Calculated properties

[GGA-PBEsol] Ti2N2O in Cmc21, No. 36: formation enthalpy = -1.91 eV atom⁻¹
[EAM (force field)] FePtNi in P3m1, No. 156: V/N = 12.1 Å3/atom
[r²SCAN] TaSiC2 in P3m1, No. 156, arsenic-for-carbon substitution (As(C)) (site 1 of 6), 1-in-24 replacement: ΔE_sub = 1.58 eV
[r²SCAN] MoSeTe in R3m, No. 160, sheet, 3-layer stack (remark: doubtful): E_vac − E_CBM = 5.52 eV
[r²SCAN] Ti2Cd in I4/mmm, No. 139, neutral titanium vacancy defect (Vac(Ti)), Ti-rich limit, 27-atom supercell: formation energy = 2.81 eV
[LAK] Li6AsPO8 in Pm, No. 6 (remark: doubtful: it includes the strain energy of another functional's geometry): formation enthalpy = -2.42 eV atom⁻¹
[GGA-PBE] C49-TiSi2 (001), film thickness 5.4 Å: workfunction = 4.43 eV; vs measured: TiSi2 (Fddd): work function = 3.95 eV
[LDA] hexagonal GeO2 (0001), film thickness 11.6 Å (remark: doubtful: it includes the strain energy of another functional's geometry): surface formation energy = 0.42 J/m2
[GGA-PBE] MoGeSi in Cmcm, No. 63: unit-cell parameter a = 4.640 angstrom, cell length b = 8.074 angstrom, c-axis length = 4.634 angstrom, crystallographic density Dx = 7.524 g/cm^3, average nearest-neighbor distance = 2.643 angstrom, separation of the closest pair of atoms = 2.640 angstrom
[GGA-PBEsol] Heusler TiAlRu2 in Fm-3m (remark: doubtful: the average over energy may be far from the value at the Fermi level itself, and can even change the other way): DOS near EF (about ±0.4 eV) = 0.727 states/eV per atom
[HSE06] PbBr2 in R-3m, No. 166, sheet, number of layers: 1: E_vac − E_VBM = 7.75 eV
[LDA] FeGaCl6 in R3, sheet, 2 layers: net magnetic moment μ = 0.55 μ_B/atom
[PET-OMat-S (machine-learned potential)] Hf4TlSn2 in Cmmm, No. 65: B0 = 104 GPa
[PET-MAD-S 1.6 (machine-learned potential)] Mg4Al3In in R-3m, No. 166: V/N = 19.8 Å3/atom
[PBE+D3(BJ)] BiSb2AsSeTe5 in Cm, No. 8: BiSb3SeTe5–BiAs3SeTe5 mixing energy (Cm endmembers as reference) = 13.34 meV atom⁻¹
[HSE06] In3Al2As5 in R3m, No. 160, mercury-for-indium substitution (Hg(In)) (site 2 of 3), 1-in-12 replacement (remark: doubtful): calculated maximum gap around the Fermi energy = 0.681 eV, total spin moment per cell = 0.000 μB, maximum spin magnetic moment on a single atom = 0.000 μB
[GGA-PBE] Ba2ZrRuO6 in C2/m, No. 12: calculated Eg = 0.00 eV
[GGA-PBEsol] CoMnP2, (010) film, thickness: approx. 10 Å, indexing: ordered cell, substitution: Sb for outermost P: DOS near EF (about ±0.2 eV) = 0.830 states/eV per atom, degree of spin polarisation around EF = -33.53 %, maximum spin magnetic moment on a single atom = 2.690 μB
[GGA-PBEsol] MgAl2 in Fd-3m, No. 227, neutral magnesium vacancy defect (Vac(Mg)), 48-atom simulation cell: DOS near EF (about ±0.4 eV) = 0.436 states/eV per atom
[r²SCAN] NbW2Mo3 in C2/m, (100) surface, 9.5 Å film: average nearest-neighbor distance = 2.652 angstrom, separation of the film's two opposite outermost atomic planes = 7.763 angstrom, separation of the closest pair of atoms = 2.563 angstrom
[HSE06] Al5P2As2Sb in Imm2, No. 44, tin-for-phosphorus substitution (Sn(P)) (site 1 of 2), 1-in-6 replacement: calculated maximum gap around the Fermi energy = 1.359 eV, calculated HOMO-LUMO gap = 0.000 eV
[LDA] TaMoS4 in P-6m2, No. 187: DOS near EF (about ±0.4 eV) = 0.333 states/eV per atom
[MACE-MPA-0 (machine-learned potential)] SiGe in P63mc, No. 186, lead-for-germanium substitution (Pb(Ge)) (site 1 of 2), 1-in-16 replacement: ΔE_sub = 1.18 eV
[PET-OMat-S+D3(BJ) (machine-learned potential)] ZnS in Cm, neutral S vacancy (site 4 of 7), 42-atom cell, Zn-rich: formation energy = 2.10 eV